According to r2SCAN+U, triclinic FeS2O6F2 [P-1, triclinic] has a formation energy per atom of -1.7 eV/atom.